DFT results

crystal & symmetry & case & method & remark & result \\
\hline
an extra Ni atom in amorphous As2Se3 & - & Fermi level at mid-gap & r2SCAN+rVV10 on r2SCAN geometries & the same calculation in r2SCAN missed its lab check; a learned potential made the glass; the guest binds to a flaw of the glass in some cells & energetically favoured charge state 0.00 e \\
SiC & P6$_{3}$mc, hexagonal & substitutional Mg on the Si site at the Si-core vacancy-type Frank partial, 4H polytype, b = 1/4[0001], line direction ⟨11-20⟩, fault plane (0001), lowest-energy core found, one defect every 12.3 Å along the line & HSE06 on r2SCAN geometries & not checked against measurements & stable q (core site, E$_{F}$ − E$_{V}$ = E$_{g}$/2) 0.00 e; most stable charge state in the bulk with the Fermi level at mid-gap -2 e; core-site defect level (+2/+1) above bulk E$_{v}$ 0.75 eV; core-site defect level (+1/0) above bulk E$_{v}$ 0.97 eV; core-site defect level (0/-1) above bulk E$_{v}$ 1.71 eV; core-site defect level (-1/-2) above bulk E$_{v}$ 2.17 eV \\
Ge & Fd$\bar{3}$m, cubic & substitutional Pd on the Ge site at the 30° Shockley partial dislocation, Burgers vector 1/6⟨112⟩, line along ⟨110⟩, glide plane (111), core structure: glide set, with its core atoms paired along the line, one defect per 16.1 Å of line & HSE06 on r2SCAN geometries & not checked against measurements; an electronic state is unsure & stable q (core site, E$_{F}$ − E$_{V}$ = E$_{g}$/2) -1 e; most stable charge state in the bulk with the Fermi level at mid-gap 0.00 e; core-site defect level (0/-1) above bulk E$_{v}$ 0.32 eV; core-site defect level (-1/-2) above bulk E$_{v}$ 0.45 eV; +1/0 charge-state transition energy in the bulk crystal, away from the dislocation, referenced to the bulk valence band edge 0.07 eV; 0/-1 charge-state transition energy in the bulk crystal, away from the dislocation, referenced to the bulk valence band edge 0.44 eV \\
GaAs & F$\bar{4}$3m, cubic & O interstitial at the Ga-core 90° Shockley partial dislocation, Burgers vector 1/6⟨112⟩, line along ⟨110⟩, glide plane (111), core structure: glide set, with the double-period reconstruction, one defect per 16.0 Å of line & HSE06 on r2SCAN geometries & not checked against measurements & stable q (core site, E$_{F}$ − E$_{V}$ = E$_{g}$/2) 2 e; most stable charge state in the bulk with the Fermi level at mid-gap 0.00 e; 0/-2 charge-state transition energy in the bulk crystal, away from the dislocation, referenced to the bulk valence band edge 1.26 eV \\
C & Fd$\bar{3}$m, cubic & C vacancy at the Lomer dislocation, Burgers vector 1/2⟨110⟩, line along ⟨110⟩, glide plane (001), core structure: 5/7 ring, one defect per 10.1 Å of line & HSE06 on r2SCAN geometries & not checked against measurements; the crystal between the cell's cores is strongly sheared & stable q (core site, E$_{F}$ − E$_{V}$ = E$_{g}$/2) -1 e; most stable charge state in the bulk with the Fermi level at mid-gap -1 e; core-site defect level (+2/+1) above bulk E$_{v}$ 0.22 eV; core-site defect level (+1/0) above bulk E$_{v}$ 0.51 eV; core-site defect level (0/-1) above bulk E$_{v}$ 2.26 eV; core-site defect level (-1/-2) above bulk E$_{v}$ 3.64 eV \\
Li atom dissolved interstitially in amorphous GeS$_{2}$ & - & E$_{F}$ − E$_{VBM}$ = E$_{g}$/2 & PBEsol on r2SCAN geometries & not checked against measurements; a learned potential made the glass; the cell was lower at charge 0, which isn't counted; the guest binds to a flaw of the glass in some cells & energetically favoured charge state 1 e \\
Cs atom dissolved interstitially in amorphous La$_{2}$O$_{3}$ & - & E$_{F}$ − E$_{VBM}$ = E$_{g}$/2 & DD-PBE0 on r2SCAN geometries & not checked against measurements; a learned potential made the glass; this method may prefer other sites & energetically favoured charge state 1 e \\
AlSb & F$\bar{4}$3m, cubic & Al-site Si at the 30° Sb-core Shockley partial, Burgers vector 1/6⟨112⟩, line along ⟨110⟩, glide plane (111), core structure: glide set, with its core atoms paired along the line, one defect per 17.5 Å of line & HSE06 on r2SCAN geometries & not checked against measurements & stable q (core site, E$_{F}$ − E$_{V}$ = E$_{g}$/2) -1 e; most stable charge state in the bulk with the Fermi level at mid-gap 1 e; +1/0 charge-state transition energy in the bulk crystal, away from the dislocation, referenced to the bulk valence band edge 1.47 eV; 0/-1 charge-state transition energy in the bulk crystal, away from the dislocation, referenced to the bulk valence band edge 1.53 eV \\